| formula | symmetry | system | method | remark | result |
|---|---|---|---|---|---|
| BaAuSbSe$_3$ | P2$_1$/m | (010) face, 4.1-Å-thick slab | PBEsol | - | electron affinity (EA) 4.52 eV |
| Cu$_2$InAlTe$_4$ | I$\bar{4}$2m | point defect Ag$_{Cu}$, 25% Ag substitution | r2SCAN+rVV10 | - | calculated largest spacing between adjacent energy levels near the Fermi level 0.548 eV; calculated energy separation between the highest filled and lowest empty states 0.548 eV |
| Mg4RhAu | P2/m | - | PBEsol | - | cell volume per atom 17.6 Å³/atom |
| Cu$_2$SiSSe$_2$ | Cmc2$_1$ | - | MS0 | doubtful: it includes the strain energy of another functional's geometry | E$_{form}$ -0.28 eV atom⁻¹ |
| MoSTe | P3m1 | - | r2SCAN+D3(BJ) | - | a 3.344 Å; unit-cell edge length c 19.92 Å |
| BaPtGa | P2$_1$3 | (001) face, 3.4-Å-thick slab | PBEsol | doubtful | mean density of states in a window of roughly ±0.2 eV centred on E$_F$ 0.694 states/eV per atom |
| Pt$_2$Cu$_3$Zn$_3$ | Pmmm | neutral point defect Cu$_{Pt}$, 32-atom simulation cell | PBEsol | - | mean density of states in a window of roughly ±0.4 eV centred on E$_F$ 0.315 states/eV per atom |
| TaPd | P4/nmm | point defect Be$_{Pd}$, 1 in every 16 substituted | PET-OMat-S (machine-learned potential) | - | substitution energy 1.24 eV |